Task: estimate the r²SCAN result for an O atom (bonded to 2 Ga and 1 Zn; 3.74 Å from the defect) at an O vacancy holding one H (charge -1; as H on metal; the missing O was bonded to 2 In and 2 Zn; nearest metals In at 1.5 Å, In at 2.1 Å, Zn at 2.5 Å, Zn at 2.6 Å and Ga at 3.9 Å) in a-InGaZnO4 (low density, 5.24 g/cc) (remark: not checked against measurements; a learned potential made the glass; metals trap two of the electrons, and in HSE06 such forms are almost never as stable as charge +1; without the cell's charged background, about 0.2 eV higher per unit of positive charge; with the core hole its sign may differ).
Answer: O 1s binding energy shift in the initial-state approximation, relative to the O mean in the pristine film -0.47 eV and initial-state oxygen 1s core-electron binding energy minus that of the same atom without the defect 0.01 eV

Task: estimate the r2SCAN on r2SCAN+rVV10 geometries result for a C atom (in a molecule with no bond to the surface; bonded to H, O and 2 C) of intact adsorbed iPrOH on (101) surface of α-cristobalite SiO2 bearing 2.4 trimethylsiloxy and 2.4 OH groups per square nanometer (coverage 0.61 per nm²) (remark: one of several forms of this termination).
Answer: net Bader charge of the carbon atom in the ground state 0.48 e, final-state Bader charge of C, including the core-hole charge -0.58 e and extra electrons in the adsorbate's Bader volumes with the core hole relative to the ground state (overestimate of charge transfer) 0.09